DFT results

Within r2SCAN+rVV10, RuCpEt(CO)2 adsorbed on dried amorphous SiO2, with strained, exposed Si and 1.4 free OH per nm² (non-dissociative adsorption, θ = 0.69 nm⁻²) (remark: one small patch, and a learned potential made the glass; the surface is metastable, as it has a lower form) is found to have a deformation energy of the substrate of 0.07 eV, a distortion energy of the adsorbate, E_dist,ads of 0.05 eV, an interaction term of the adsorption energy, with adsorbate and surface in their deformed geometries of -0.99 eV and a nonlocal vdW term of the adsorption energy of -0.50 eV.

Within r2SCAN+rVV10, Hf(NMe2)4 adsorbed on bare θ-TaN(0001), ending in Ta (non-dissociative adsorption, θ = 1.12 nm⁻²) (remark: the surface is metastable, as it has a lower form; at best metastable, as a reacted form is lower in r2SCAN+rVV10) is found to have a deformation energy of the substrate of 0.28 eV, a distortion energy of the adsorbate, E_dist,ads of 1.49 eV, an interaction term of the adsorption energy, with adsorbate and surface in their deformed geometries of -5.74 eV and a nonlocal vdW term of the adsorption energy of -1.42 eV.

Within r2SCAN+rVV10, HBr on clean C54-TiSi2(001) (non-dissociative adsorption, θ = 0.64 nm⁻²) (remark: the thin slab distorts; the surface is metastable, as it has a lower form; at best metastable, as a reacted form is lower in r2SCAN+rVV10) is found to have a deformation energy of the substrate of 0.02 eV, a distortion energy of the adsorbate, E_dist,ads of 0.00 eV, an interaction term of the adsorption energy, with adsorbate and surface in their deformed geometries of -0.61 eV, a nonlocal vdW term of the adsorption energy of -0.17 eV, a ΔZPE of adsorption of 0.03 eV and an ω_max of the adsorbate (harmonic) of 2420 cm-1.

Within r2SCAN+rVV10, CF adsorbed on amorphous Al2O3 with 7.2 OH per nm² (coverage 0.90 per nm², intact) (remark: one small patch, and a learned potential made the glass; the surface is metastable, as it has a lower form; at best metastable, as a reacted form is lower in r2SCAN+rVV10; a bond of the surface opens) is found to have a deformation energy of the substrate of 3.64 eV, a distortion energy of the adsorbate, E_dist,ads of 0.20 eV, an interaction term of the adsorption energy, with adsorbate and surface in their deformed geometries of -5.53 eV, a nonlocal vdW term of the adsorption energy of -0.14 eV, a ΔZPE of adsorption of 0.11 eV and an ω_max of the adsorbate (harmonic) of 1347 cm-1.

Within r2SCAN+rVV10, ZrCl4 adsorbed on a β-Si3N4(0001) surface terminated with 6.0 NH2 nm⁻² and 6.0 NH nm⁻² (non-dissociative adsorption, θ = 0.67 nm⁻²) is found to have a deformation energy of the substrate of 0.46 eV, a distortion energy of the adsorbate, E_dist,ads of 0.53 eV, an interaction term of the adsorption energy, with adsorbate and surface in their deformed geometries of -2.31 eV, a nonlocal vdW term of the adsorption energy of -0.40 eV, a ΔZPE of adsorption of 0.02 eV and an ω_max of the adsorbate (harmonic) of 388 cm-1.

AsH3 on Si(100)(2×1) with a single OH and a single H on each dimer, the OH groups aligned on one side of the row (non-dissociative adsorption, θ = 0.85 nm⁻²) was studied in r2SCAN+rVV10, where its deformation energy of the substrate equals 0.05 eV, its distortion energy of the adsorbate, E_dist,ads equals 0.01 eV, its interaction term of the adsorption energy, with adsorbate and surface in their deformed geometries equals -0.33 eV, its nonlocal vdW term of the adsorption energy equals -0.13 eV, its ΔZPE of adsorption equals 0.04 eV and its ω_max of the adsorbate (harmonic) equals 2242 cm-1.

Within r2SCAN+rVV10, 1,2,4-triazole adsorbed on bare TiN(100) (non-dissociative adsorption, θ = 0.86 nm⁻²) is found to have a deformation energy of the substrate of 0.09 eV, a distortion energy of the adsorbate, E_dist,ads of 0.04 eV, an interaction term of the adsorption energy, with adsorbate and surface in their deformed geometries of -1.27 eV and a nonlocal vdW term of the adsorption energy of -0.29 eV.

Within r2SCAN+rVV10, RuO4 adsorbed on bare bixbyite In2O3(111) (coverage 0.56 per nm², intact) (remark: the gap nearly closes, so it's sensitive to the cell and method) is found to have a deformation energy of the substrate of 0.10 eV, a distortion energy of the adsorbate, E_dist,ads of 0.39 eV, an interaction term of the adsorption energy, with adsorbate and surface in their deformed geometries of -1.68 eV, a nonlocal vdW term of the adsorption energy of -0.35 eV, a ΔZPE of adsorption of 0.02 eV and an ω_max of the adsorbate (harmonic) of 962 cm-1.

adsorption system of SiH3Cl on hydroxylated ZrO2(-111) (monoclinic phase), 4.5 bridging OH nm^-2 (non-dissociative adsorption, θ = 0.75 nm⁻²) was studied in r2SCAN+rVV10 (remark: a bond of the surface opens), where its deformation energy of the substrate equals 1.29 eV, its distortion energy of the adsorbate, E_dist,ads equals 2.49 eV, its interaction term of the adsorption energy, with adsorbate and surface in their deformed geometries equals -5.39 eV, its nonlocal vdW term of the adsorption energy equals -0.35 eV, its ΔZPE of adsorption equals 0.08 eV and its ω_max of the adsorbate (harmonic) equals 2123 cm-1.

SiBr4 on an initially clean (110) surface of RuAl (non-dissociative adsorption, θ = 1.00 nm⁻²) was studied in r2SCAN+rVV10 (remark: at best metastable, as a reacted form is lower in r2SCAN+rVV10), where its deformation energy of the substrate equals 0.09 eV, its distortion energy of the adsorbate, E_dist,ads equals 0.04 eV, its interaction term of the adsorption energy, with adsorbate and surface in their deformed geometries equals -1.39 eV, its nonlocal vdW term of the adsorption energy equals -0.55 eV, its ΔZPE of adsorption equals 0.01 eV and its ω_max of the adsorbate (harmonic) equals 481 cm-1.

SiHCl3 over fluorinated β-Ga2O3(010) bearing F at 2.9 nm⁻² in terminal and 8.7 nm⁻² in bridging sites (non-dissociative adsorption, θ = 0.73 nm⁻²) was studied in r2SCAN+rVV10 (remark: the surface is metastable, as it has a lower form; at best metastable, as a reacted form is lower in r2SCAN+rVV10), where its deformation energy of the substrate equals 0.83 eV, its distortion energy of the adsorbate, E_dist,ads equals 1.46 eV, its interaction term of the adsorption energy, with adsorbate and surface in their deformed geometries equals -3.19 eV, its nonlocal vdW term of the adsorption energy equals -0.41 eV, its ΔZPE of adsorption equals 0.04 eV and its ω_max of the adsorbate (harmonic) equals 2245 cm-1.

PH3 on Ru(0001) with one hcp-hollow O per four surface Ru atoms in a (2×2) arrangement (non-dissociative adsorption, θ = 0.99 nm⁻²) was studied in r2SCAN+rVV10 (remark: at best metastable, as a reacted form is lower in r2SCAN+rVV10), where its deformation energy of the substrate equals 0.04 eV, its distortion energy of the adsorbate, E_dist,ads equals 0.08 eV, its interaction term of the adsorption energy, with adsorbate and surface in their deformed geometries equals -2.14 eV, its nonlocal vdW term of the adsorption energy equals -0.28 eV, its ΔZPE of adsorption equals 0.11 eV and its ω_max of the adsorbate (harmonic) equals 2416 cm-1.